Ga2Rh (Fm-3m) by Meep, on r2SCAN -> wire-grid extinction ratio at 193 nm 23.0 dB, wire-grid transmittance at 193 nm 28 %
tetragonal spinel zinc manganese oxide, gap: HSE06, wavelength: 193, period: 100, width: 30, height: 225 by an index that was given by hand (remark: with an index that was given by hand) -> wire-grid extinction ratio at 193 nm 59.1 dB, wire-grid transmittance at 193 nm 15 %, film's refractive index n at 193 nm 2.16, film's extinction coefficient k at 193 nm 1.22
lutetium nickelate (LuNiO3) (Pnma) by Meep, on r2SCAN with the gap of HSE06 -> wire-grid extinction ratio at 193 nm 14.9 dB, wire-grid transmittance at 193 nm 42 %
hexagonal Bi2Ge2Te5 (P-3m1) by Meep, on r2SCAN+D4 with the gap of HSE06 -> wire-grid extinction ratio at 193 nm 6.5 dB, wire-grid transmittance at 193 nm 20 %
UBa2N3 (C2/c), gap: HSE06, wavelength: 193, period: 100, width: 30, height: 150 by Meep, on r2SCAN -> wire-grid extinction ratio at 193 nm 41.4 dB, wire-grid transmittance at 193 nm 28 %
Sn5Co6Sm3 (Immm) by Meep, on r2SCAN -> wire-grid extinction ratio at 193 nm 19.6 dB, wire-grid transmittance at 193 nm 31 %
GaCdGd (P-62m) by Meep, on r2SCAN -> wire-grid extinction ratio at 193 nm 13.2 dB, wire-grid transmittance at 193 nm 28 %
dibismuth tritelluride (Bi2Te3) (R-3m) by Meep, on r2SCAN with the gap of HSE06 -> wire-grid extinction ratio at 193 nm 9.7 dB, wire-grid transmittance at 193 nm 25 %
ordered In0.75Al0.25Bi (P-43m) by Meep, on r2SCAN+rVV10 -> wire-grid extinction ratio at 193 nm 7.5 dB, wire-grid transmittance at 193 nm 26 %
Al4Co2Mn (I4/mmm) by Meep, on r2SCAN -> wire-grid extinction ratio at 193 nm 21.0 dB, wire-grid transmittance at 193 nm 34 %
AlSr2Ge3 (Pnma), gap: HSE06, wavelength: 193, period: 100, width: 30, height: 150 by an index that was given by hand (remark: with an index that was given by hand) -> wire-grid extinction ratio at 193 nm 11.3 dB, wire-grid transmittance at 193 nm 29 %, film's refractive index n at 193 nm 0.88, film's extinction coefficient k at 193 nm 2.24
RuCo3Sc4 (P4/mmm) by Meep, on r2SCAN -> wire-grid extinction ratio at 193 nm 11.9 dB, wire-grid transmittance at 193 nm 29 %
ordered Ba0.8Sr0.2O (R-3m) by Meep, on r2SCAN with the gap of HSE06 -> wire-grid extinction ratio at 193 nm 11.6 dB, wire-grid transmittance at 193 nm 51 %
SnMgSb2 (I41/amd) by Meep, on r2SCAN+rVV10 -> wire-grid extinction ratio at 193 nm 11.6 dB, wire-grid transmittance at 193 nm 29 %
CaCoGeO4 (Pnma) by Meep, on r2SCAN+U with the gap of HSE06 -> wire-grid extinction ratio at 193 nm 9.5 dB, wire-grid transmittance at 193 nm 57 %
Ba3SrRe2O9 (P-3m1) by Meep, on r2SCAN -> wire-grid extinction ratio at 193 nm 8.6 dB, wire-grid transmittance at 193 nm 58 %